Ba2PtAl2 [R-3m] by DFT-PBEsol -> volume 32 Å³/atom
Cu3SbTeS3 [Cm] by DFT-r2SCAN -> density 5.222 g/cm³, mean distance to the nearest neighbour 2.344 Å, mean distance from S to its 4 nearest neighbours 2.344 Å, mean distance from Te to its 4 nearest neighbours 2.613 Å
TiTa2W2Mo4 (100) [C2/m], thickness t = 19.2 Å by DFT-PBEsol -> work function 4.4 eV
SrPdPO5 [C2/c], iridium substituting for palladium (IrPd), 1 of 4 replaced by DFT-PBEsol (remark: doubtful: two programs disagree under PBEsol) -> net spin moment of the cell 0.926 μB, largest spin moment on one atom 0.229 μB